* Sc2AlF9 (P-3m1): r2SCAN shifted to the HSE06 gap energy at which direct absorption first reaches 1 per micrometre 9.18 eV, calculated excess of the optical onset over the energy gap 0.20 eV, energy at which direct absorption first reaches 10 per micrometre 9.35 eV, direct optical absorption coefficient α at λ = 589 nm 0.00 per μm, maximum theoretical PV efficiency for a 0.5-micrometer-thick absorber (direct absorption only) 0.0 %